LDA run on thallium bromide, two-dimensional (2D) nanosheet finished: lowest zone-center optical phonon frequency (negative if imaginary) = 22.98 cm^-1
PET-OMat-S (machine-learned potential) run on InAl4PN6 in P3m1, trigonal finished: lowest zone-center optical phonon frequency (negative if imaginary) = -239.9 cm^-1
SevenNet-l3i5 (machine-learned potential) run on ζ-CrZn13 finished: lowest zone-center optical phonon frequency (negative if imaginary) = 49.98 cm^-1
CHGNet 0.3.0 (machine-learned potential) run on rock-salt PbTe in Fm-3m, -1.5% uniaxial strain along [111] finished: lowest zone-center optical phonon frequency (negative if imaginary) = 25.04 cm^-1
PBEsol run on CdMg4O5 in I-4m2, -0.8% biaxial strain in the (001) plane finished: lowest zone-center optical phonon frequency (negative if imaginary) = 71.69 cm^-1, relative permittivity ε_r (electronic contribution, averaged over directions) = 3.558, mean long-wavelength refractive index = 1.886
PET-OMat-S (machine-learned potential) run on Ag2GaAlTe4 in I-4, tetragonal finished: lowest zone-center optical phonon frequency (negative if imaginary) = 29.62 cm^-1
PBEsol run on ScInO3 in P63/mmc finished: lowest zone-center optical phonon frequency (negative if imaginary) = 69.32 cm^-1, relative permittivity ε_r (electronic contribution, averaged over directions) = 4.680, mean long-wavelength refractive index = 2.163, refractive index difference n_e − n_o = -0.014
PBE run on lonsdaleite (C) in P63/mmc, +2% biaxial strain in the (0001) plane, other dimensions held finished: lowest zone-center optical phonon frequency (negative if imaginary) = 519.9 cm^-1